Compound	Case	Functional	Remark	Result
bare Cu(111)	reaction Ru(tmm)(CO)3 → Ru(tmm)(CO)2* + CO* (Ru(tmm)(CO)3 = tricarbonyl(trimethylenemethane)ruthenium) at a full inhibitor layer of 1-octanethiol (bound by OctSH → C8H17S* + ½ H2; 6.1 per nm²), 1.48 nm² cell, gas at 10 Pa	transition-state theory on optB88-vdW//r2SCAN+rVV10	not checked against measurements; a surface atom is drawn up, over an unknown barrier; an inhibitor lifts off the surface, over an unknown barrier; from a constrained structure, not a true saddle; includes a rearrangement of the surface; the final products' energy is unknown; the inhibitors move aside, over an unknown barrier; with estimated vibrations	log10(r<sub>net</sub> / s⁻¹) per site at 150 °C, competing reactions neglected -54.0; log10(r<sub>net</sub> / s⁻¹) per site at 250 °C, competing reactions neglected -43.8; log10(r<sub>net</sub> / s⁻¹) per site at 350 °C, competing reactions neglected -36.9
amorphous In-Zn-O with In:Zn = 1:3	Zn atom (neighbours O at 1.93, 1.94, 2.00 and 2.04 Å; nearest metal Zn at 2.99 Å; 4.14 Å from the defect) at an O vacancy holding two H (charge +1; as two H on metals; the missing O was bonded to 4 Zn; nearest metals Zn at 1.7 Å, Zn at 2.0 Å, Zn at 2.5 Å, Zn at 3.2 Å and Zn at 3.5 Å)	r2SCAN meta-GGA	a learned potential made the glass; the structure isn't a minimum in HSE06; the isotropic part lacks core polarization; this form is never the stable one in HSE06	zinc-67 isotropic hyperfine constant -12.3 MHz; ⁶⁷Zn hyperfine coupling A<sub>xx</sub> (smallest-magnitude principal value) -9.3 MHz; intermediate-magnitude ⁶⁷Zn A-tensor principal component -12.0 MHz; ⁶⁷Zn hyperfine tensor eigenvalue of greatest magnitude -15.6 MHz
first transition state in the aqueous cleavage of the Si-O bond of Si(OH)3-OCH3 (a cluster model of deposited SiO2) by F⁻	3 further explicit waters, etchant at 1 mol/L, associative path; at this point: Si-F forms	ωB97M-V/SMD//B3LYP-D4	-	Wiberg bond order (WBO) of the silicon–oxygen bond to the leaving group 0.60; charge of the central Si in Knizia's intrinsic atomic orbital scheme 1.89 e; IAO partial charge of the leaving oxygen atom -0.75 e; Si-F WBO (bond being formed) 0.24
the CsCl-type RuAl(110) / 11 atomic planes of N-terminated rock-salt TiN(111) / CsCl-type RuAl(110) junction	listed from the bottom up, matched at 6:10:6 surface cells, strained by up to 1.6%, each crystal's close-packed rows turned from the last one's by 19° then 19°	RPBE	the same calculation in r2SCAN missed its lab check; an idealized interface	interfacial work of adhesion, TiN to upper RuAl 2.00 J m⁻²
amorphous In-Ga-O with In:Ga = 1:1	In atom (neighbours O at 2.06, 2.07, 2.12, 2.14 and 2.34 Å; nearest metal Ga at 3.19 Å; 2.56 Å from the defect) at interstitial H (charge +1; as a hydroxyl; nearest metals Ga at 2.4 Å, In at 2.6 Å, In at 2.6 Å, In at 2.9 Å and In at 3.2 Å)	r2SCAN meta-GGA	not checked against measurements; a learned potential made the glass; without the cell's charged background, about 0.2 eV higher per unit of positive charge; with the core hole its sign may differ	initial-state chemical shift of the In 1s binding energy from its mean in the defect-free film 0.76 eV; initial-state In 1s core-level shift (CLS) from the same atom's binding energy in the pristine structure 0.54 eV
Si-Si bond scission by HF(aq) in SiH<sub>2</sub>(OH)-Si(SiH<sub>3</sub>)(GeH<sub>3</sub>)<sub>2</sub> (a molecular model of SiGe)	3 extra explicit H2O, [etchant] = 1 M, associative pathway	r2SCAN-D4/SMD//B3LYP-D4	this method missed its lab check; in ωB97M-V/SMD it lies below a neighboring minimum, so is no barrier from that side	free energy of the third activated complex (H transfer) relative to the sum of the individual reactant free energies at 25 °C 38.5 kJ/mol
fragmentation of surface-bound SiCl<sub>3</sub>CH<sub>3</sub> into CH<sub>3</sub> and SiCl<sub>3</sub> adsorbates on ZrSi<sub>2</sub>(021) (Si as the terminating layer, unit cell edges c < a < b)	-	optB88-vdW//rev-vdW-DF2	the same calculation in rev-vdW-DF2 missed its lab check	activation energy from the adsorbed reactant 1.76 eV; apparent activation barrier, referenced to the gas-phase reactant 1.25 eV
gas-phase dissociative ionization e⁻ + ZrCpCl → ZrCp⁺ + Cl + 2 e⁻	-	r2SCAN-D4//ωB97X-D3(BJ)	not checked against measurements	reaction threshold energy from thermochemistry at 0 K 11.04 eV
Pca2₁ Hf<sub>0.5</sub>Zr<sub>0.5</sub>O<sub>2</sub> with Y on 3.12% and Ta on 3.12% of the cation sites	at zero stress, single quasirandom Hf<sub>15</sub>Zr<sub>15</sub>YTaO<sub>64</sub> supercell without domain walls, tensor axes: 1 long axis, 3 along P (P = 0 in fluorite)	DFT-LDA	not checked against measurements	piezoelectric stress constant e33 -1.63 C/m2; piezoelectric stress constant e31 -1.30 C/m2; piezoelectric stress constant e32 -1.52 C/m2; piezoelectric stress constant e15 -0.18 C/m2; piezoelectric stress constant e24 0.75 C/m2
cyclo[CH<sub>2</sub>CH<sub>2</sub>CH<sub>2</sub>CH<sub>2</sub>CH<sub>2</sub>CH] on the (111) face of C54 TiSi<sub>2</sub>, Si-terminated	-	rev-vdW-DF2	-	d<sub>min</sub>(C–Si), adsorbate C to surface Si 1.93 Å; r<sub>max</sub>(C–C), adsorbate-internal bonds 1.54 Å
atomic H adsorbed on Al-terminated RuAl(100) precovered with 7.4 Al per nm²	cell cross-section 1.07 nm^2	rev-vdW-DF2	-	total net Bader charge summed over the adsorbate atoms -0.85 e; change in work function due to adsorption -0.05 eV; highest-frequency harmonic mode of the adsorbate 1081 cm-1
nitrogen incorporated in place of oxygen in the amorphous InGaZnO<sub>4</sub> network	where the host O had one 1.91 Å bond to Zn and three bonds to In of 2.09, 2.18 and 2.27 Å	DD-PBE0	a learned potential made the glass; not checked against measurements, and a related check on crystals missed; a single hole may be bound too weakly; one site in one model	donor ionization energy (+1/0) 2.19 eV; acceptor level (0/-1) below E<sub>c</sub> 1.62 eV; donor level (+1/0) above E<sub>v</sub> 1.40 eV; acceptor ionization energy (0/-1) 1.98 eV